Simulation summary

At the r2SCAN+U level, TiMo7P16O56 (space group P-1, no. 2) shows a calculated band-gap energy of 1.47 eV.
According to r2SCAN, Sr24Nb15O64Se (space group R3m, no. 160) has a mass density of 4.71 g/cc, an energy relative to the most stable decomposition products of 74 meV atom⁻¹ and a crystal binding energy relative to isolated atoms of 6.18 eV per atom.